Simulation summary

formula	space group	system	method	result
HfTa2SnSe8	P2/m	sheet, 1-layer	MS1	average DOS within approximately ±0.2 eV of the Fermi level 0.213 states/eV per atom
Co4NiPtAl6	C2/m	-	PBEsol	B_0 187 GPa
VW3	Fm-3m	-	HSE06	average DOS within approximately ±0.2 eV of the Fermi level 0.315 states/eV per atom; Fermi velocity averaged over the Fermi surface 8.796 10⁵ m/s
MgHgO2	C2/c	-	HISS	calculated lowest direct band-gap energy E_dir 4.318 eV